First-principles data

Hf<sub>2</sub>ZrSiC<sub>4</sub> (P3m1, #156), (11-20) surface plane, 8.7 Å film | PET-OMat-S (machine-learned potential) | specific surface energy 1.48 J/m^2
Y<sub>4</sub>AgZn (P4/mmm, #123), (110) surface plane, 5.0 Å film | DFT-LDA (remark: doubtful: it includes the strain energy of another functional's geometry) | specific surface energy 1.08 J/m^2
V<sub>3</sub>WCr (C2/m, #12), (001) surface plane, 11.7 Å film | r2SCAN+rVV10 (remark: doubtful: it includes the strain energy of another functional's geometry) | specific surface energy 3.43 J/m^2
Fe<sub>2</sub>Co<sub>2</sub>Ge (R-3m, #166), (0001) surface plane, 4.1 Å film | r2SCAN meta-GGA | specific surface energy 2.51 J/m^2
TaCuZn<sub>2</sub> (P4mm, #99), (110) surface plane, 5.9 Å film | HISS+SOC (remark: doubtful: it includes the strain energy of another functional's geometry) | specific surface energy 1.96 J/m^2
CaMgLa<sub>2</sub> (P4mm, #99), (110) surface plane, 5.2 Å film | r2SCAN+SOC (remark: doubtful: it includes the strain energy of another functional's geometry) | specific surface energy 0.65 J/m^2
TaPt (P4/mmm, #123), (101) surface plane, 4.6 Å film | DFT-LDA (remark: doubtful: it includes the strain energy of another functional's geometry) | specific surface energy 2.51 J/m^2
IrCo<sub>2</sub> (P-6m2, #187), (11-20) surface plane, 6.5 Å film | GGA-PBEsol (remark: not the ground state) | specific surface energy 2.99 J/m^2
Y<sub>3</sub>Pt (Pnma, #62), (100) surface plane, 7.0 Å film | r2SCAN+SOC (remark: doubtful: it includes the strain energy of another functional's geometry) | specific surface energy 1.08 J/m^2
L12 Pd<sub>3</sub>Cu, (311) surface plane, 11.5 Å film | r2SCAN+rVV10 | specific surface energy 2.15 J/m^2
NaC (Immm, #71), (010) surface plane, 13.5 Å film | r2SCAN+D3(BJ) | specific surface energy 0.68 J/m^2
SrS<sub>2</sub> (C2/c, #15), (010) surface plane, 4.5 Å film | HSE06 hybrid DFT | specific surface energy 0.60 J/m^2
Ge<sub>2</sub>Te<sub>3</sub> (R-3m, #166), (11-20) surface plane, 8.1 Å film | DFT-LDA (remark: doubtful: it includes the strain energy of another functional's geometry) | specific surface energy 0.43 J/m^2
vacancy-ordered double perovskite Cs<sub>2</sub>HfBr<sub>6</sub>, (111) surface plane, 18.7 Å film | rMS-RPBEl (remark: doubtful: it includes the strain energy of another functional's geometry) | specific surface energy 0.01 J/m^2
La3Pd3Ge (Imm2), (010) surface, 4.3 Å film | r2SCAN meta-GGA | specific surface energy 1.04 J/m^2
NiAu<sub>4</sub>Cu<sub>5</sub> (P4/mmm, #123), (110) surface plane, 4.1 Å film | EAM (force field) | specific surface energy 1.40 J/m^2
PbSe (P6<sub>3</sub>/mmc, #194), (11-20) surface plane, 6.3 Å film | GGA-PBEsol | specific surface energy 0.53 J/m^2
Fr2NaAsBr6 (Fm-3m), (110) surface, 15.6 Å film | GAM (remark: doubtful: it includes the strain energy of another functional's geometry) | specific surface energy 0.12 J/m^2
Pt<sub>2</sub>Cu (I4/mmm, #139), (001) surface plane, 5.6 Å film | r2SCAN meta-GGA | specific surface energy 2.02 J/m^2
Mg<sub>3</sub>Zn<sub>2</sub>In (P4/mmm, #123), (110) surface plane, 9.2 Å film | r2SCAN+SOC (remark: doubtful: it includes the strain energy of another functional's geometry) | specific surface energy 0.76 J/m^2
Cu<sub>2</sub>ZnCl<sub>4</sub> (I-42m, #121), (101) surface plane, 4.7 Å film | r2SCAN meta-GGA | specific surface energy 0.13 J/m^2
LaAu<sub>2</sub>Ag<sub>2</sub> (I4/mmm, #139), (100) surface plane, 10.0 Å film | GGA-PBEsol | specific surface energy 1.15 J/m^2
RbCdInCl<sub>6</sub> (P312, #149), (11-20) surface plane, 13.3 Å film | HISS (remark: doubtful: it includes the strain energy of another functional's geometry) | specific surface energy 0.16 J/m^2
WPd<sub>8</sub> (I4/mmm, #139), (110) surface plane, 11.6 Å film | r2SCAN meta-GGA | specific surface energy 1.58 J/m^2